In the lab, NbLiO3 (R3c) shows a band gap of 4.0 eV (approximate).
Q: What does DFT-PBEsol give for ilmenite-type NbLiO$_{3}$ [R$\bar{3}$, rhombohedral]?
A: The computed widest band gap in the vicinity of the Fermi level is 3.974 eV and the computed ε(lowest unoccupied) − ε(highest occupied) is 3.974 eV.

Q: What does DFT-HSE06 give for Pb substituting for Cr in Zn2CrAl3O8 [R-3m] (1 in 4)?
A: The computed widest band gap in the vicinity of the Fermi level is 2.057 eV, the computed ε(lowest unoccupied) − ε(highest occupied) is 1.077 eV and the highest spin moment of any atom is 2.600 μ_B.

Q: What does DFT-r2SCAN give for tetragonal Ag$_{2}$TeI$_{4}$ [I4/m, tetragonal]?
A: The computed widest band gap in the vicinity of the Fermi level is 1.756 eV and the computed ε(lowest unoccupied) − ε(highest occupied) is 1.756 eV.

Q: What does DFT (LDA) give for trigonal Sn$_{3}$TiS$_{8}$ [P3m1, trigonal]?
A: The computed widest band gap in the vicinity of the Fermi level is 0.473 eV and the computed ε(lowest unoccupied) − ε(highest occupied) is 0.473 eV.